{"formula": "one Fe atom on free-standing monolayer 1H-MoS2 with O in place of both S atoms of one column", "xc": "rev-vdW-DF2 on r²SCAN+rVV10 geometries", "remark": "not checked against measurements", "ΔE‡ for passage through the sheet, relative to the landing site [eV]": 2.95}
{"formula": "clean (010)-oriented NiSi surface (Pnma convention, b shorter than a and c)", "case": "surface Si atom (bonded to 4 Ni and Si, and to Ru of the adsorbate; 0.1 Å above the adsorbate-free surface's top heavy atom) beside reacted RuCp2 (rearranged), surface concentration Γ = 0.89 nm⁻²", "xc": "r²SCAN ΔSCF on r²SCAN+rVV10 geometries", "remark": "its lab check passed, but had no case like this; the thin slab distorts; the surface is metastable, as it has a lower form; other products may be lower", "binding energy of the Si 2p3/2 photoemission line (zero at the Fermi level, calibrated using one measured line) [eV]": 99.48, "Si 2p3/2 relative binding energy (substrate line set to zero) [eV]": -0.08, "initial-state term of ΔEB(Si 2p3/2) relative to the substrate line [eV]": 0.07, "final-state (screening) contribution to the Si 2p3/2 binding energy shift from the substrate line [eV]": -0.15}
{"formula": "OSG network (SiCOH) of composition Si₃₂C₁₆O₄₈H₃₂ whose bridging units are 25% CH₂", "case": "reaction Si-C + H2 → Si-H + H-C of one molecule with one Si-C bond, one bond chosen as representative, 1.87 Å long, coordination 1 O + 3 C at the attacked Si and 2 H + 2 Si at the leaving C, angles to the bond at that C 109°, 110°, 116°", "xc": "PBE0-D3(BJ) on r²SCAN+rVV10 geometries", "remark": "the glass is a bond-switching model", "theoretical Eg(Γ) before the molecule arrives [eV]": 7.01, "theoretical reactant-state energy gap of the cell at the Gamma point (molecule alongside) [eV]": 7.07, "theoretical Eg (Γ point, TS) [eV]": 5.79, "theoretical Eg(Γ) of the product cell [eV]": 7.03}
{"formula": "amorphous In-Ga-Zn oxide (In:Ga:Zn = 1:4:1)", "case": "Ga atom (bonded to 4 O at 1.86 to 1.90 Å) (the higher in coupling of 2 such), defect-free, quenched sample 1", "xc": "LAK on r²SCAN geometries", "remark": "such values missed their lab check; a learned potential made the glass", "⁷¹Ga quadrupole coupling C_Q (eQV_zz/h) [MHz]": 21.7}
{"formula": "Al-substituted polar orthorhombic HfO₂ with Al on 6.25% of cation sites and 1.56% of the O sites vacant to compensate it", "case": "(001) film, -2% biaxial strain, Hf₃₀Al₂O₆₃ SQS cell, single domain, axis 1 = long axis, axis 3 ∥ P (fluorite reference)", "xc": "PBEsol", "remark": "not checked against measurements", "elastic tensor component C44 [GPa]": 74, "elastic tensor component C55 [GPa]": 78, "elastic tensor component C66 [GPa]": 122}
{"formula": "4H-SiC", "sg": "P63mc", "case": "Ge on Si's site next to a vacancy of C, 4H polytype, charge +2, on the C site with 4 Si at 1.89 Å and the Si site with 4 C at 1.89 to 1.90 Å, atom: Si with 3 C at 1.85 Å, 2.0 Å from the defect", "xc": "HSE06 ΔSCF on r²SCAN geometries", "remark": "such values missed their lab check; the frozen core may make Si's shifts 10 to 20% too large", "Si 2p BE shift referenced to the same crystallographic site in the pristine host [eV]": 1.11, "Si 2p core-level binding energy shift relative to the average over Si sites in the perfect crystal [eV]": 1.13}
{"formula": "O vacancy at the 180° domain wall on (010) in polar orthorhombic (Pca2₁) Hf₀.₅Zr₀.₅O₂", "case": "with the tetragonal pattern reversed and the polar layers in register, which is locally Pbca, cations ordered in planes that alternate along c, charge 0, defect at (0.25, 0.75, 0.25) of the non-polar parent's cell, 3-fold O site, one defect per 53 Å² of wall", "xc": "LDA on r²SCAN+rVV10 geometries", "remark": "not checked against measurements", "domain-wall binding energy of the defect (positive = bound) [eV]": 0.019, "defect energy offset between the two domains, magnitude [eV]": 0.000}
{"formula": "amorphous oxide with a metal composition of In:Ga:Zn = 4:1:1", "case": "H atom (neighbours Ga at 1.79 Å (which has 4 O), In at 1.84 Å (5 O); nearest O at 2.47 and 2.49 Å) at an O vacancy holding one H (charge 0; as H on metal; the missing O was bonded to 1 In and 2 Ga; nearest metals In at 1.9 Å, Zn at 2.0 Å, In at 2.4 Å, In at 2.5 Å and Ga at 3.4 Å)", "xc": "r2SCAN", "remark": "a learned potential made the glass; the structure isn't a minimum in HSE06; this form is never the stable one in HSE06", "Ns↑ − Ns↓ in the atom's PAW sphere [electrons]": 0.002}